{"compound": "Y2Ge3N4", "space_group": "P-42_1m, #113", "method": "DFT-r2SCAN", "magnetic moment per atom [Bohr magnetons per atom]": 0.00}
{"compound": "Mn2SnSiO6", "space_group": "I2_12_12_1, #24", "method": "r²SCAN+U+rVV10", "mass per unit volume [g/cm³]": 5.08, "formation energy with respect to competing phases [meV atom⁻¹]": 16}
{"compound": "CuAl2O4", "space_group": "I4_1/amd, #141", "method": "spin-polarised G₀W₀@HSE06 (with r²SCAN+U's spin-orbit coupling added)", "conduction band edge spin splitting (HSE06+G0W0 with SOC) [eV]": 0.00, "HSE06+G0W0 band gap with spin-orbit coupling [eV]": 4.53, "HSE06+G0W0+SOC energy of the lowest empty d level relative to the conduction band minimum [eV]": 0.00}
{"compound": "Fe3Sn", "space_group": "Pm-3m, #221", "method": "PBEsol+DMFT at 600 K with a fixed double counting", "magnetic-ion PDOS normalized to the total DOS at the poorer DMFT gap edge (0 when the gap is absent or determined by a wide band) [%]": 0.00, "DMFT average long-lived local moment per Fe atom [μ_B]": 1.97}
{"compound": "BeSi2O5", "space_group": "Ccc2, #37", "method": "DFT-HSE06", "calculated smallest direct band-gap energy Eg,dir [eV]": 8.09}
{"compound": "tetragonal LiYO2", "space_group": "I41/amd", "system": "(001) surface", "method": "DFT-r2SCAN", "E_surf [J/m2]": 0.75}
{"compound": "Bi2FeO6", "space_group": "P-3, #147", "method": "r²SCAN+U", "elastic shear modulus [GPa]": 64, "Young's modulus E [GPa]": 168}
{"compound": "LiAlCr4S8", "space_group": "F-43m, #216", "method": "DFT-r2SCAN", "max. atomic moment [μ_B]": 2.74, "μ_0M_s [T]": 0.00, "magnetic energy difference ΔE = E_other − EFM (lowest-energy other order) [meV per magnetic atom]": -4}